clean Ru(0001), reaction Hf(NEtMe)4 → C12H31HfN4* + H* (by C-H scission; Hf(NEtMe)4 = tetrakis(ethylmethylamido)hafnium) at a full inhibitor layer of pyridine (bound by pyridine → pyridine*; 2.5 per nm²), 1.57 nm² surface unit cell, gas-phase pressure of 10 Pa by transition-state theory on rev-vdW-DF2//r2SCAN+rVV10 (remark: not checked against measurements; assumes that the H is carried off; the inhibitors move aside, over an unknown barrier; with estimated vibrations) -> log10 of the net rate per site in s⁻¹, ignoring competing reactions (150 °C) -8.8, log10 of the net rate per site in s⁻¹, ignoring competing reactions (250 °C) -8.4, log10 of the net rate per site in s⁻¹, ignoring competing reactions (350 °C) -8.1